aluminum niobate (P2_1) / MACE-MPA-0 (machine-learned potential) / polycrystalline shear modulus in the Voigt-Reuss-Hill approximation 81.01 GPa / Young's modulus (Voigt–Reuss–Hill average) 213.2 GPa / ν (Hill average) 0.316 / polycrystalline longitudinal elastic wave velocity v_l 7.766 km s⁻¹ / aggregate shear-wave velocity V_S 4.029 km s⁻¹ / Debye temperature (elastic) 619.1 K
CaF2-type nickel disilicide / r2SCAN meta-GGA / electronic density of states near the Fermi level (within about 0.2 eV) 0.271 states/eV per atom / average Fermi velocity 6.652 10⁵ m/s
ordered CdTe0.75Se0.25 (P-43m), in the unit cell of Hg4Te3Se / DFT (PBEsol) / electron band mass 0.05 m₀
h-boron nitride (P6_3/mmc), under biaxial strain of -2% in the (0001) plane / HSE06@PBE / calculated electronic band gap 4.98 eV [measured: unstrained BN (hexagonal (α-BN), P63/mmc): band gap = 6.0 eV (approximate)]